Computed values

* MnCoGa (space group I4mm), (110) surface, 6.3 Å film: r²SCAN calculated band gap E<sub>g</sub> 0.00 eV
* Zn<sub>9</sub>CaSr<sub>2</sub> (space group C2/m, No. 12), (100) surface plane, 9.0 Å thick layer: GGA-PBEsol calculated band gap E<sub>g</sub> 0.00 eV
* Sc4Ni3Sn (space group C2/m): HSE calculated band gap E<sub>g</sub> 0.00 eV
* AgZr<sub>4</sub> (space group I4/mmm, No. 139), (001) surface plane, 10.6 Å thick layer: HISS calculated band gap E<sub>g</sub> 0.00 eV
* Pd<sub>2</sub>La<sub>2</sub>Ca (space group P4/mbm, No. 127): HSE calculated band gap E<sub>g</sub> 0.00 eV
* Fe6PdPt (space group P4/mmm): GGA-PBEsol calculated band gap E<sub>g</sub> 0.00 eV
* MgCu2SiSSe3 (space group Cm): PBEsol+D3 calculated band gap E<sub>g</sub> 1.15 eV
* PdAuIn4 (space group P4/mmm), (101) surface, 7.4 Å film: HSE calculated band gap E<sub>g</sub> 0.00 eV